NaScP2O7 (P21/c); r2SCAN shifted to the HSE06 gap; long-wavelength limit of the optical refractive index n∞: 1.60; electronic dielectric constant: 2.56; n at 589 nm: 1.61; optical birefringence (λ → ∞): 0.013; birefringence at 589 nm: 0.014; constringence: 65
FeSO4·4H2O (P21/c); r2SCAN+U+rVV10 shifted to the HSE06 gap; long-wavelength limit of the optical refractive index n∞: 1.57; electronic dielectric constant: 2.47; n at 589 nm: 1.58; optical birefringence (λ → ∞): 0.019; birefringence at 589 nm: 0.019; constringence: 70 [observed: refractive index = 1.533 (at 589 nm)]
ordered K0.25Li0.75CaCl3 (Im-3, #204); r2SCAN+rVV10 shifted to the HSE06 gap; long-wavelength limit of the optical refractive index n∞: 1.66; electronic dielectric constant: 2.76; n at 589 nm: 1.68; constringence: 46; direct absorption edge (α = 1 μm⁻¹): 6.93 eV; calculated offset of the absorption onset above the band gap: 0.14 eV
NaIBr4 (C2/c, #15); r2SCAN+rVV10 shifted to the HSE06 gap; long-wavelength limit of the optical refractive index n∞: 2.24; electronic dielectric constant: 5.00; n at 589 nm: 2.47; optical birefringence (λ → ∞): 0.863; birefringence at 589 nm: 1.155; direct absorption edge (α = 1 μm⁻¹): 2.84 eV
thallium gallium uranium chloride (TlGaUCl6) (P-31c, #163); r2SCAN+U shifted to the HSE06 gap; long-wavelength limit of the optical refractive index n∞: 1.81; electronic dielectric constant: 3.26; n at 589 nm: 1.85; optical birefringence (λ → ∞): 0.054; birefringence at 589 nm: 0.063; constringence: 23
barium copper uranium oxide (Ba2CuUO6) (I4/mmm, #139); r2SCAN shifted to the HSE06 gap; long-wavelength limit of the optical refractive index n∞: 2.13; electronic dielectric constant: 4.53; n at 589 nm: 2.20; optical birefringence (λ → ∞): 0.089; birefringence at 589 nm: 0.120; constringence: 21
manganese vanadium fluoride (MnVF6) (P-1, #2); r2SCAN+U shifted to the HSE06 gap; long-wavelength limit of the optical refractive index n∞: 1.70; electronic dielectric constant: 2.90; n at 589 nm: 1.86; optical birefringence (λ → ∞): 0.149; birefringence at 589 nm: 0.350; direct absorption edge (α = 1 μm⁻¹): 2.45 eV
KBe2B3O7 (C2/c, #15); r2SCAN shifted to the HSE06 gap; long-wavelength limit of the optical refractive index n∞: 1.56; electronic dielectric constant: 2.42; n at 589 nm: 1.57; optical birefringence (λ → ∞): 0.073; birefringence at 589 nm: 0.075; constringence: 84
calcium hafnium oxide (CaHf7O15) (P1, #1); r2SCAN shifted to the HSE06 gap; long-wavelength limit of the optical refractive index n∞: 2.05; electronic dielectric constant: 4.21; n at 589 nm: 2.08; optical birefringence (λ → ∞): 0.020; birefringence at 589 nm: 0.021; constringence: 48
AgCuZnSiTe4 (I-4, #82); r2SCAN+rVV10 shifted to the HSE06 gap; long-wavelength limit of the optical refractive index n∞: 3.11; electronic dielectric constant: 9.68; n at 589 nm: 3.36; optical birefringence (λ → ∞): 0.092; birefringence at 589 nm: 0.611; direct absorption edge (α = 1 μm⁻¹): 1.04 eV
rubidium magnesium neptunium selenide (Rb2MgNp2Se6) (C2/m, #12); r2SCAN+rVV10 shifted to the HSE06 gap; long-wavelength limit of the optical refractive index n∞: 2.25; electronic dielectric constant: 5.07; n at 589 nm: 2.41; optical birefringence (λ → ∞): 0.205; birefringence at 589 nm: 0.297; direct absorption edge (α = 1 μm⁻¹): 2.63 eV
titania (Pnma, #62); r2SCAN shifted to the HSE06 gap; long-wavelength limit of the optical refractive index n∞: 2.36; electronic dielectric constant: 5.56; n at 589 nm: 2.46; optical birefringence (λ → ∞): 0.228; birefringence at 589 nm: 0.249; constringence: 18 [observed: TiO2 (phase not stated): refractive index = 2.45 (at 4300 nm); TiO2 (rutile, P42/mnm): electronic permittivity = 7.37 (weighted mean over directions), size of the birefringence = 0.287 (visible)]
NaRaTiNbO6 (F-43m); r2SCAN shifted to the HSE06 gap; long-wavelength limit of the optical refractive index n∞: 2.28; electronic dielectric constant: 5.20; n at 589 nm: 2.39; constringence: 14; direct absorption edge (α = 1 μm⁻¹): 3.29 eV; calculated offset of the absorption onset above the band gap: 0.27 eV
cadmium silicon phosphide (I-42d, #122); r2SCAN shifted to the HSE06 gap; long-wavelength limit of the optical refractive index n∞: 3.02; electronic dielectric constant: 9.15; n at 589 nm: 3.37; optical birefringence (λ → ∞): 0.042; birefringence at 589 nm: 0.027; direct absorption edge (α = 1 μm⁻¹): 2.69 eV [observed: refractive index = 3.379 (at 632.8 nm, along c, 300 K), size of the birefringence = 0.051 (chalcopyrite, at 2066 nm, 300 K)]
bismuth manganese oxynitrate (P312, #149); r2SCAN+U+rVV10 shifted to the HSE06 gap; long-wavelength limit of the optical refractive index n∞: 2.40; electronic dielectric constant: 5.78; n at 589 nm: 2.57; optical birefringence (λ → ∞): 0.137; birefringence at 589 nm: 0.152; direct absorption edge (α = 1 μm⁻¹): 2.63 eV
NaVBr4 (P-1); r2SCAN+U+rVV10 shifted to the HSE06 gap; long-wavelength limit of the optical refractive index n∞: 1.97; electronic dielectric constant: 3.88; n at 589 nm: 2.08; optical birefringence (λ → ∞): 0.179; birefringence at 589 nm: 0.267; direct absorption edge (α = 1 μm⁻¹): 2.58 eV
C5H5NIBr (P-1); r2SCAN+rVV10 shifted to the HSE06 gap; long-wavelength limit of the optical refractive index n∞: 1.90; electronic dielectric constant: 3.62; n at 589 nm: 1.99; optical birefringence (λ → ∞): 0.442; birefringence at 589 nm: 0.508; constringence: 12
cesium uranium selenide (Cs3USe4) (P2/c, #13); r2SCAN+rVV10 shifted to the HSE06 gap; long-wavelength limit of the optical refractive index n∞: 2.22; electronic dielectric constant: 4.94; n at 589 nm: 2.56; optical birefringence (λ → ∞): 0.112; birefringence at 589 nm: 0.291; direct absorption edge (α = 1 μm⁻¹): 2.15 eV
zinc metaphosphate (Cc, #9); r2SCAN shifted to the HSE06 gap; long-wavelength limit of the optical refractive index n∞: 1.56; electronic dielectric constant: 2.44; n at 589 nm: 1.57; optical birefringence (λ → ∞): 0.012; birefringence at 589 nm: 0.012; constringence: 80 [observed: ZnP2O6 (amorphous): refractive index = 1.526 (at 546.1 nm)]
chromium(VI) oxide (Pnma, #62); r2SCAN+rVV10 shifted to the HSE06 gap; long-wavelength limit of the optical refractive index n∞: 2.26; electronic dielectric constant: 5.09; n at 589 nm: 2.40; optical birefringence (λ → ∞): 0.239; birefringence at 589 nm: 0.245; direct absorption edge (α = 1 μm⁻¹): 3.00 eV [observed: CrO3 (Ama2): refractive index = 1.634 (film, at 193 nm)]
sodium strontium plutonium oxide (Na2Sr3PuO6) (C2/m, #12); r2SCAN shifted to the HSE06 gap; long-wavelength limit of the optical refractive index n∞: 1.81; electronic dielectric constant: 3.29; n at 589 nm: 1.84; optical birefringence (λ → ∞): 0.057; birefringence at 589 nm: 0.065; constringence: 39
ordered K0.5Na0.5InCl4 (I-4, #82); r2SCAN+rVV10 shifted to the HSE06 gap; long-wavelength limit of the optical refractive index n∞: 1.72; electronic dielectric constant: 2.95; n at 589 nm: 1.74; optical birefringence (λ → ∞): 0.024; birefringence at 589 nm: 0.027; constringence: 36
Bi2N2Se3 (P-1, #2); r2SCAN shifted to the HSE06 gap with spin–orbit coupling; long-wavelength limit of the optical refractive index n∞: 3.84; electronic dielectric constant: 14.8; n at 589 nm: 3.03; optical birefringence (λ → ∞): 2.005; birefringence at 589 nm: 0.189; direct absorption edge (α = 1 μm⁻¹): 0.63 eV
C15H18Cl2S2 (C2/c, #15); r2SCAN+rVV10 shifted to the HSE06 gap; long-wavelength limit of the optical refractive index n∞: 1.80; electronic dielectric constant: 3.24; n at 589 nm: 1.84; optical birefringence (λ → ∞): 0.168; birefringence at 589 nm: 0.192; constringence: 26